Computed values

Within HSE06, interstitial Co in 4H-carborundum (P6_3mc, hexagonal) (4H polytype, charge 0, spin 1/2, about Cs symmetry, nucleus: Si with 4 C at 1.87 to 1.99 Å and 1 Co at 2.22 Å, 2.22 Å from the atom with the most spin, mean of 2 alike) (remark: this charge is never the stable one) is found to have a spin density integrated over the atom's Voronoi cell of 0.005 electrons and a p-orbital spin population in the atom's PAW sphere of 0.008 electrons. P substituting for N in beta-trisilicon tetranitride (charge -1, spin 1/2, on the N site with 3 Si at a mean 1.74 Å, about C1 symmetry, nucleus: P with 3 Si at 2.08 to 2.18 Å, part of the defect, 2.18 Å from the atom with the most spin) was studied in DD-PBE0 on HSE06 geometries (remark: this charge is never the stable one), where its spin density integrated over the atom's Voronoi cell equals 0.005 electrons. A native Si interstitial in c-elemental silicon (charge -1, spin 1/2, about C2v symmetry, nucleus: Si with 4 Si at 2.35 to 2.37 Å, 5.25 Å from the atom with the most spin, mean of 4 alike) was studied in HSE06 (remark: probably depends on the cell's size; sensitive to the k-mesh), where its spin density integrated over the atom's Voronoi cell equals 0.017 electrons, its N_s↑ − N_s↓ in the atom's PAW sphere equals 0.001 electrons and its p-orbital spin population in the atom's PAW sphere equals 0.004 electrons. Within HSE06, interstitial Fe in m-hafnium dioxide (charge +3, spin 3/2, about Ci symmetry, nucleus: Hf with 7 O at 2.04 to 2.29 Å, 3.8 Å from the atom with the most spin, mean of 2 alike) is found to have a spin density integrated over the atom's Voronoi cell of 0.002 electrons and a d-orbital spin population in the atom's PAW sphere of 0.001 electrons. C on Si's site next to a vacancy of Si in alpha-quartz SiO2 (P3221) (charge -3, spin 1/2, about C1 symmetry, nucleus: Si with 4 O at 1.60 to 1.62 Å, part of the defect, 4.0 Å from the atom with the most spin) was studied in DD-PBE0 on HSE06 geometries (remark: HSE06, which gave the structure, may spread the hole too far), where its spin density integrated over the atom's Voronoi cell equals 0.000 electrons.